formula	case	method	remark	Ru impurity moment [μ_B]
Ru at the Σ13 (320)[001] symmetric tilt grain boundary in fcc Cu	substituting for Cu, 1.45 solute atoms per nm²	r2SCAN	the functionals differ on the solute's moment	0.82